We ran r2SCAN on Ca3Ga3TaSi2O14 (P321) and found that its shear modulus is 41 GPa and its Young's modulus is 110 GPa. We ran r²SCAN+rVV10 on In₄CdSb₄Se (R3m) and found that its shear modulus is 21 GPa and its Young's modulus is 54 GPa. When Al₄Gd₄O₁₁ (Pm) is calculated with r²SCAN+rVV10, the shear modulus is 115 GPa and the Young's modulus is 286 GPa. When Sc₆Se₅ (R3m) is calculated with r2SCAN, the shear modulus is 44 GPa and the Young's modulus is 112 GPa. When Sc₂TeS₂ (Immm) is calculated with r²SCAN+rVV10, the shear modulus is 34 GPa and the Young's modulus is 85 GPa. When CdClF (P4/nmm) is calculated with r²SCAN+rVV10, the shear modulus is 17 GPa and the Young's modulus is 45 GPa. When AgTe₅ (P-1) is calculated with r²SCAN+rVV10, the shear modulus is 17 GPa and the Young's modulus is 45 GPa. We ran r2SCAN on Ti₂HfN₃ (Immm) and found that its shear modulus is 179 GPa and its Young's modulus is 442 GPa.